Simulation summary

Within DFT-PBEsol, a neutral Li interstitial in Pb6SiO8 (P63mc) (30-atom cell, from the pure elements) is found to have a ΔE$_f$ of -1.18 eV. A neutral missing Nb atom in trigonal NbMoS$_4$ (P$\bar{3}$m1, #164) (36-atom supercell, referenced to the pure elements) was studied in PBE+D3(BJ), where its ΔE$_f$ equals 6.06 eV. Neutral interstitial Li in monoclinic ordered Sn$_{0.5}$Si$_{0.5}$O$_2$ (P2, #3) (36-atom supercell, referenced to the pure elements) was studied in DFT-PBEsol, where its ΔE$_f$ equals -2.41 eV. A neutral H interstitial in ZnO (P42/mnm) (32-atom cell, Zn-rich) was studied in MACE-MPA-0 (machine-learned potential), where its ΔE$_f$ equals 0.58 eV.